Computed values

crystal; symmetry; case; method; remark; result
hexagonal Sc2SbS; P-6m2; -; RPA@r2SCAN; -; heat of formation -1.5 eV atom⁻¹
In2SnPb; I-4m2; +2% uniaxial strain along [010]; DFT-LDA; doubtful; "mean magnitude of the group velocity on the Fermi surface 10.14 10⁵ m/s; ΔE vs. the undeformed cell 0.554 meV atom⁻¹"
trigonal SrLaAg2Ga2; P-3m1; -; PET-OMAD-S (machine-learned potential); -; atomic volume 24 Å³/atom
Ge4RuP4; P1; +3% biaxial strain in the (001) plane; DD-r2SCANH; -; theoretical E_g (direct) 1.658 eV
BaSrAu4; P6/mmm; -; GGA-PBEsol; -; lowest optical phonon frequency at Γ (imaginary shown as negative) 32.41 1/cm
monoclinic Li3ClIBr; Cc; -; PET-OMAD-S (machine-learned potential); -; atomic volume 25 Å³/atom
trigonal TiPt2S2Se4; P3m1; -; rVV10; -; "second-order elastic constant C33 39.13 GPa; second-order elastic constant C44 17.57 GPa; ν_VRH 0.265"
Rb2AuH; R-3m; on the lattice of Cs2AuH; HSE; -; theoretical band gap 3.1 eV